Simulation summary

an isolated pair of neutral Zn and La atoms, lowest electronic state found, relative to the separate atoms; scalar-relativistic ωB97M-V (remark: not checked against measurements); two-body interaction energy at 1.3 Å separation: 49.84 eV; two-body interaction energy at 1.4 Å separation: 33.96 eV; two-body interaction energy at 1.5 Å separation: 23.28 eV; two-body interaction energy at 1.6 Å separation: 16.08 eV; two-body interaction energy at 1.8 Å separation: 7.873 eV; two-body interaction energy at 2 Å separation: 3.840 eV